Crystal; Case; Theory; Remark; Result
gaseous MgCp(SiMe3); name: (cyclopentadienyl)(trimethylsilyl)magnesium; ωB97M-V//ωB97X-D3(BJ); -; "Si 3p contribution to the hole orbital after ionisation without geometry relaxation 48 %; Mg 3s contribution to the hole orbital after ionisation without geometry relaxation 21 %; C 2p contribution to the hole orbital after ionisation without geometry relaxation 12 %; H 1s contribution to the hole orbital after ionisation without geometry relaxation 9 %; Si 3s contribution to the hole orbital after ionisation without geometry relaxation 5 %; portion of the vertically ionised orbital falling outside the shells occupied in the free atoms 4 %"
bare Pd(111) surface; "C atom (in C6H5CoO; bonded to H, 2 C and Co; one of 5 alike) of the adsorbed product of the step CoCp(CO)2 → Co(C5H5)(CO)* + CO*, coverage 0.95 per nm²"; r²SCAN ΔSCF on r²SCAN+rVV10 geometries; "not checked against measurements; may be in another magnetic state; the product may have lower forms"; "core-level C 1s binding-energy shift (relative to C bonded to H, 2 C and Co in gaseous CoCp(CO)2, after adding the adsorbate-free surface's work function) -1.57 eV; initial-state part of the C 1s shift (relative to C bonded to H, 2 C and Co in gaseous CoCp(CO)2, after adding the adsorbate-free surface's work function) 0.95 eV; final-state (screening) part of the C 1s shift (relative to C bonded to H, 2 C and Co in gaseous CoCp(CO)2, after adding the adsorbate-free surface's work function) -2.52 eV"
amorphous InGaZnO_x (In/Ga/Zn molar ratio 1/4/1); "Ga atom (with a share of the trapped electrons; neighbours O at 1.89, 1.94 and 2.01 Å; nearest metal Ga at 2.56 Å; 1.5 Å from the defect) at an O vacancy holding one H (charge -1; as H on metal; the missing O was bonded to 3 Ga and 1 Zn; nearest metals Ga at 1.5 Å, Ga at 1.8 Å, Zn at 2.2 Å, Ga at 2.4 Å and Zn at 3.4 Å)"; LAK on r²SCAN geometries; "such values missed their lab check; a learned potential made the glass; it may ionize in a larger cell; metals trap two of the electrons, and in HSE06 such forms are almost never as stable as charge +1"; "⁷¹Ga C_Q 28.0 MHz; asymmetry parameter of the nuclear quadrupole interaction 0.63"
amorphous Mo36Si54N10; melt-quenched; r²SCAN on PBEsol geometries; a learned potential made the glass; "approximate Mo share of the PDOS at EF 87 %; approximate Si share of the PDOS at EF 10 %; approximate N share of the PDOS at EF 2 %"
hydroxyl-covered (0001) face of alpha-Al₂O₃ with 15.3 bridged OH groups/nm²; "band of the antisymmetric Ru-C stretch of C bonded to O and Ru (mixed with the skeletal bend at C bonded to three C and Ru; the higher in wavenumber of 2 such; one mode per cell) at the reacting site after the step Ru(dmbd)(CO)3 → Ru(dmbd)(CO)2* + CO (dmbd = 2,3-dimethylbutadiene), 1.4 nm² cell"; rev-vdW-DF2; "such values missed their lab check in r2SCAN+rVV10; the product may have lower forms"; harmonic vibrational frequency 492 cm⁻¹
OH-terminated m-HfO₂(1̄11) (terminal OH: 2.3 nm⁻², bridging OH: 2.3 nm⁻²); "N atom (in C4H12N2Sn; bonded to 2 C and Sn) of the adsorbed product of the step O-H* + O-Sn(NMe2)3* → (O)2Sn(NMe2)2* + HNMe2 (earlier: Sn(NMe2)4 binds at O-H and loses NMe2 as HNMe2), coverage 0.76 per nm²"; PBEsol ΔSCF on r²SCAN+rVV10 geometries; "its lab check passed, but had no case like this; the product may have lower forms"; binding energy Eb of the nitrogen 1s level with respect to the vacuum level of the surface without adsorbates (calibrated to one measured line) 403.67 eV
amorphous SiO₂ slab terminated with OH at an areal density of 4.1 nm⁻²; "etch step (*O)2SiF2 + HF(g) + iPrOH(g) → (*O)SiF3 + *OH + CH3(CH(CH3)(OH))(g) (HF breaking the Si-O back bond, with iPrOH as the proton's relay; once the site has reacted with 1 HF), at the Si that starts bonded to F at 1.57, F at 1.58, O at 1.60 and O at 1.61 Å, whose 1.61 Å bond breaks, 1.45 nm² cell"; transition-state theory on HSE06-D3(BJ)//r²SCAN+rVV10 with a CCSD(T) cluster correction; "r2SCAN+rVV10 missed its lab check on barriers; one patch of a glass that a learned potential made; one site of one small amorphous model; the products lie above the transition state; the surface is metastable, as it has a lower form"; "log10 of the rate constant in s⁻¹ for reaction from the adsorbed state at 25 °C 1.4; log10 of the rate constant in s⁻¹ for reaction from the adsorbed state at 250 °C 6.3; log10 of the rate constant in s⁻¹ for reaction from the adsorbed state at 600 °C 8.9"
interstitial O atom in the vicinity of the a-SiO₂/a-InGaZnO₄ interface; 4.7 Å into the amorphous InGaZnO4 from interface 1, bonded to 1 Ga + 1 In + 1 O at charge +2, bonded to 2 Ga + 2 In at charge -2; TASK; "one site in one model; shallow levels aren't counted; includes a wider rearrangement of the stack; the defect moves or rebonds away from this site"; "thermodynamically stable charge state with EF at the valence band maximum of amorphous InGaZnO₄ 0.00 e; q at EF = E_CBM of amorphous InGaZnO₄ -2 e"